1. Ca2MgSe3 (Cc, #9): r2SCANh (remark: doubtful: it includes the strain energy of another functional's geometry) excess enthalpy over a mechanical mixture of F-43m MgSe and F-43m CaSe 17.02 meV atom⁻¹
2. CaMgSe2 (P-4m2, #115): DFT-HSE06 (remark: doubtful: it includes the strain energy of another functional's geometry) excess enthalpy over a mechanical mixture of F-43m MgSe and F-43m CaSe 30.81 meV atom⁻¹
3. CaMg5Se6 (Cm, #8): DFT-HSE06 (remark: doubtful: it includes the strain energy of another functional's geometry) excess enthalpy over a mechanical mixture of F-43m MgSe and F-43m CaSe 14.24 meV atom⁻¹